Simulation summary

| formula | system | theory | remark | result |
|---|---|---|---|---|
| SrTiO3 perovskite | (111) thin film, +0.5% in-plane biaxial strain, Cc symmetry | DFT (PBEsol) | not checked against measurements; its symmetry isn't settled | strain-induced energy change ΔE from the zero-stress state 2.6 meV per formula unit; in-plane stress (σxx + σyy)/2 (tensile positive) 1.5 GPa |
| rutile TiO2 | (101) film at +3% biaxial strain, space group P1 | r²SCAN+rVV10 | not checked against measurements | strain-induced energy change ΔE from the zero-stress state 59.2 meV per formula unit; in-plane stress (σxx + σyy)/2 (tensile positive) 9.0 GPa |
| rutile-type TiO2 | coherent (001) epilayer on WO2 substrate, SG I-4 | DFT (LDA) | not checked against measurements | strain-induced energy change ΔE from the zero-stress state 226.5 meV per formula unit; in-plane stress (σxx + σyy)/2 (tensile positive) 11.6 GPa; applied in-plane strain ε∥ (biaxial, tensile > 0) 6.77 % |
| GdScO3 perovskite | (001) film, -1% epitaxial strain, P21/m structure | DFT (LDA) | not checked against measurements | strain-induced energy change ΔE from the zero-stress state 12.0 meV per formula unit; in-plane stress (σxx + σyy)/2 (tensile positive) -3.2 GPa |
| oxygen-deficient Al-doped rutile TiO2 (2 Ti-site Al and 1 O vacancy in 16 f.u.) | lowest arrangement found, (001) film at +1% biaxial strain, space group Fmm2 | DFT (LDA) | not checked against measurements; the rutile cell can't hold a distortion that may lower it | strain-induced energy change ΔE from the zero-stress state 6.5 meV per formula unit; in-plane stress (σxx + σyy)/2 (tensile positive) 3.3 GPa |
| rock-salt MgO with 2 Be for Mg in 16 formula units | one quasi-random cell, (001) film at +1% biaxial strain, space group P1 | DFT (PBEsol) | not checked against measurements | strain-induced energy change ΔE from the zero-stress state 2.8 meV per formula unit; in-plane stress (σxx + σyy)/2 (tensile positive) 2.4 GPa |
| TiO2 (rutile phase, 8-f.u. supercell, 1 Ti replaced with Zr) | C2 film in (001) orientation, strained +2% along both in-plane directions | r²SCAN+rVV10 | not checked against measurements | strain-induced energy change ΔE from the zero-stress state 26.5 meV per formula unit; in-plane stress (σxx + σyy)/2 (tensile positive) 6.1 GPa |
| SrTiO3 perovskite | monoclinic Cc structure, (111) film constrained to the BaSnO3 lattice | r²SCAN+rVV10 | not checked against measurements | strain-induced energy change ΔE from the zero-stress state 350.6 meV per formula unit; in-plane stress (σxx + σyy)/2 (tensile positive) 14.2 GPa; applied in-plane strain ε∥ (biaxial, tensile > 0) 5.74 % |
| RP-structured Ba3Ti2O7 | (001) film, -2% epitaxial strain, I4/mmm structure | r²SCAN+rVV10 | not checked against measurements | strain-induced energy change ΔE from the zero-stress state 89.7 meV per formula unit; in-plane stress (σxx + σyy)/2 (tensile positive) -4.8 GPa |
| rutile TiO2 with 2 Sc for Ti and 1 O vacancy in 8 formula units | lowest arrangement found, (110) film clamped to the lattice of MoO2, space group Cm | DFT (PBEsol) | not checked against measurements; for one orientation of the dopants | strain-induced energy change ΔE from the zero-stress state 241.2 meV per formula unit; in-plane stress (σxx + σyy)/2 (tensile positive) -2.8 GPa; in-plane strain imposed via the basal lattice parameter (positive = tensile) 4.28 %; in-plane film strain due to the mismatch in c (positive if tensile) -8.86 % |
| TiO2 (rutile phase, 8-f.u. supercell, 1 Ti replaced with Hf) | (110) film, -2% epitaxial strain, C2/m structure | r²SCAN+rVV10 | not checked against measurements; for one orientation of the dopants | strain-induced energy change ΔE from the zero-stress state 42.3 meV per formula unit; in-plane stress (σxx + σyy)/2 (tensile positive) -11.7 GPa |
| BaZrO3 perovskite | (111) film, +2% epitaxial strain, R-3c structure | DFT (LDA) | not checked against measurements | strain-induced energy change ΔE from the zero-stress state 50.5 meV per formula unit; in-plane stress (σxx + σyy)/2 (tensile positive) 5.9 GPa |
| RP-structured Sr5Ti4O13 | (001) film clamped to the lattice of SrMoO3, space group Cmc21 | r²SCAN+rVV10 | not checked against measurements | strain-induced energy change ΔE from the zero-stress state 141.2 meV per formula unit; in-plane stress (σxx + σyy)/2 (tensile positive) 4.2 GPa; applied in-plane strain ε∥ (biaxial, tensile > 0) 1.75 % |
| rutile TiO2 with 2 Al for Ti and 1 O vacancy in 16 formula units | lowest arrangement found, (110) film strained 50% of the way to the lattice of MoO2, space group Cm | DFT (LDA) | not checked against measurements; the rutile cell can't hold a distortion that may lower it; for one orientation of the dopants | strain-induced energy change ΔE from the zero-stress state 45.0 meV per formula unit; in-plane stress (σxx + σyy)/2 (tensile positive) 0.5 GPa; in-plane strain imposed via the basal lattice parameter (positive = tensile) 3.07 %; in-plane film strain due to the mismatch in c (positive if tensile) -2.65 % |
| anatase-phase TiO2 in which tin replaces 1 of the titanium atoms in 8 formula units | (101) film, 0% epitaxial strain, P-42m structure | DFT (PBEsol) | not checked against measurements | strain-induced energy change ΔE from the zero-stress state 0.0 meV per formula unit; in-plane stress (σxx + σyy)/2 (tensile positive) 0.0 GPa |
| TiO2 (rutile phase, 8-f.u. supercell, 1 Ti replaced with Sn) | P1 phase, epitaxially strained in the (101) plane to match MoO2 | r²SCAN+rVV10 | not checked against measurements; for one orientation of the dopants | strain-induced energy change ΔE from the zero-stress state 74.8 meV per formula unit; in-plane stress (σxx + σyy)/2 (tensile positive) 9.2 GPa; in-plane strain imposed via the basal lattice parameter (positive = tensile) 5.17 %; in-plane film strain due to the mismatch in c (positive if tensile) -6.78 % |